Computed values

Crystal & Symmetry & System & Theory & Calculated band gap [eV] & experiment \\
\hline
CaS$_{2}$ & Immm & - & hybrid DFT (HSE06) & 1.28 & - \\
MgLiCuSnS4 & I-4 & - & mBJ & 1.48 & - \\
Ti$_{2}$P$_{2}$TeSe & Imm2 & - & DFT (r2SCAN) & 0.00 & - \\
InGa$_{4}$As$_{5}$ & Imm2 & - & HLE16 & 0.44 & Ga0.8In0.2As (alloy, F-43m): band gap 1.13 eV (film, 300 K, direct; epitaxial single crystal on (100) GaAs, n = 1e17-1e18 cm-3, electroreflectance) \\
RbK2LaCl6 & R3 & +4.5% uniaxial strain along [0001], other dimensions held & r2SCANh & 6.63 & - \\
BaY2S2Se2 & Cccm & on the lattice of BaIn2S2Se2 & LAK & 2.35 & - \\
Nb2AgC & P63/mmc & - & DFT (LDA) & 0.00 & - \\
InAg$_{2}$Bi & Pm & under 8 GPa pressure & hybrid DFT (HSE06) & 0.00 & - \\
Mg3Nd & Fm-3m & - & DFT-PBEsol & 0.00 & - \\
Li$_{2}$LaAlO$_{4}$ & I$\bar{4}$2m & - & hybrid DFT (HSE06) & 6.57 & - \\
SnHf$_{2}$SiO$_{8}$ & P2/m & - & PBE0 & 4.76 & - \\
Bi4SSeTe4 & #8 & - & M06-2X & 3.47 & - \\
Ca$_{4}$Po$_{3}$Te & Pm$\bar{3}$m & - & DD-PBE0 & 2.26 & - \\
ZrCl$_{4}$ & I$\bar{4}$2m & - & HISS & 6.46 & - \\
Au$_{4}$Sn$_{3}$ & I4/mmm & - & hybrid DFT (HSE06) & 0.00 & - \\
VMnRu$_{2}$ & P4/mmm & - & optB86b-vdW & 0.00 & - \\